Calculations on the W-Zn pair (W_In–Zn_In) in bixbyite In2O3 [Ia-3] (charge +2, on the In site with 6 O at 2.13 to 2.23 Å) with r²SCAN (remark: such values missed their lab check, which had only other elements) yield an initial-state In 3d core-level binding energy shift relative to the pristine crystal for an atom 2.9 Å from the defect center of 0.86 eV, an initial-state In 3d core-level binding energy shift relative to the pristine crystal for an atom 3.1 Å from the defect center of 0.73 eV, an initial-state In 3d core-level binding energy shift relative to the pristine crystal for an atom 3.8 Å from the defect center of 0.49 eV, an initial-state In 3d core-level binding energy shift relative to the pristine crystal for an atom 4.3 Å from the defect center of 0.41 eV and an initial-state In 3d core-level binding energy shift relative to the pristine crystal for an atom 4.9 Å from the defect center of 0.86 eV.